1. Au2SbS2 in No. 12, p-type transport: HSE06 with spin–orbit coupling highest power factor over relaxation time (300 K) 13 ×10¹⁰ W/(m K² s), highest power factor over relaxation time (600 K) 31 ×10¹⁰ W/(m K² s), highest power factor over relaxation time (900 K) 41 ×10¹⁰ W/(m K² s)